DFT results

r2SCAN predicts that the neutral V_{Rh} defect in RhCu5 [R32] (24-atom cell) has a DOS near EF (about ±0.4 eV) of 0.440 states/eV per atom. PBEsol gives Sr3Pd3GaSn2 [Amm2] (remark: doubtful) a DOS near EF (about ±0.4 eV) of 0.467 states/eV per atom and a SrPdGa–SrPdSn mixing energy (P-62m endmembers as reference) of 4.362 meV per atom. v2-sregTM predicts that BaMg2LaCo [P4/mmm] has a DOS near EF (about ±0.4 eV) of 0.747 states/eV per atom. PBEsol predicts that the neutral V_{S} defect (site 2 of 2) in La6SiP2S3 [C2/m] (36-atom cell) (remark: doubtful: it relaxed to a cell whose proportions differ from the given one's by over 8%) has a DOS near EF (about ±0.4 eV) of 0.438 states/eV per atom. PBEsol gives YPt6B2 [P6/mmm] a DOS near EF (about ±0.4 eV) of 0.308 states/eV per atom. r2SCAN gives a neutral Pd vacancy (8-fold site) in Pd5Al3 [P63/mcm] (32-atom cell) a DOS near EF (about ±0.4 eV) of 0.340 states/eV per atom. r2SCAN predicts that the neutral V_{As} defect in MnRu2As [P4/mmm] (32-atom cell) has a DOS near EF (about ±0.4 eV) of 0.489 states/eV per atom, a spin polarisation near the Fermi level of 58.94 %, a total spin moment ms of the cell of 27.23 μ_B and a largest atomic spin magnetic moment of 3.656 μ_B. LDA predicts that the neutral V_{La} defect (14-fold site) in La5Ag2In [I4/mcm] (32-atom cell) has a DOS near EF (about ±0.4 eV) of 1.321 states/eV per atom.